First-principles data

Q: What does r²SCAN+U give for Ga2 Mo3 O12 (space group P2/c)?
A: The density is 5.46 g/cm3 and the energy above the lowest-energy combination of other phases is 36 meV atom⁻¹.

Q: What does r²SCAN+rVV10 give for Ag2 Al2 Ge1 S8 Sn3 (space group P2_1)?
A: The density is 4.34 g/cm3, the energy above the lowest-energy combination of other phases is 48 meV atom⁻¹ and the cohesive energy (E_coh) is 3.94 eV per atom.

Q: What does r2SCAN give for Ge7Nb3N12 (space group P63/mcm)?
A: The density is 5.78 g/cm3, the energy above the lowest-energy combination of other phases is 176 meV atom⁻¹, the cohesive energy (E_coh) is 5.04 eV per atom and the electronic density of states at the Fermi level N(EF) is 0.15 per eV per atom.

Q: What does PBEsol give for a neutral O vacancy in Nd2Ir2O7 (space group Fd-3m) (remark: 4f moments left out)?
A: The M_tot(with vacancy) − M_tot(pristine) is 0.00 Bohr magnetons.

Q: What does r²SCAN+rVV10 give for KPtGa2 (space group P21/c)?
A: The G-modulus is 16 GPa and the Young's modulus (Y) is 42 GPa.

Task: estimate the r²SCAN+rVV10 result for As2 Co5 Ga3 (space group R-3m) (treated as non-magnetic).
Answer: density 9.16 g/cm3, cohesive energy (E_coh) 3.92 eV per atom and electronic density of states at the Fermi level N(EF) 1.155 per eV per atom

Task: estimate the HSE06 result for Mg2ZnO3 (space group Fddd).
Answer: theoretical band-gap energy 4.96 eV

Q: What does r2SCAN give for Na1 Nb4 Se1 Ta12 Te1 W5 (space group P4mm)?
A: The weighted surface energy of the Wulff shape is 0.72 J/m2, the area fraction of the dominant facet family in the Wulff shape is 78 %, the ECS flatness is 6.65, the elongation ratio of the Wulff shape is 1, the Wulff shape sphericity Ψ is 0.53 and the formation energy at a particle size of 5 nm is 0.018 eV per atom.

Task: estimate the r2SCAN result for ordered Hf0.2Ti0.8N (space group R-3m).
Answer: volume per atom 10.0 Å³ per atom

Q: What does r2SCAN give for In1 O6 Ta1 Zn2 (space group R3)?
A: The formation energy per atom is -2.19 eV per atom.

Q: What does r2SCAN give for Cu2GeS3 (space group Imm2)?
A: The density is 4.47 g/cm3, the energy above the lowest-energy combination of other phases is 11 meV atom⁻¹ and the cohesive energy (E_coh) is 3.83 eV per atom.
Experiment gives Cu2GeS3 (high-temperature, F-43m) a density of 4.45 g/cm³.

Task: estimate the r2SCAN result for Ge11 Sc16 Se1 (space group P-4).
Answer: formation energy per atom -0.97 eV per atom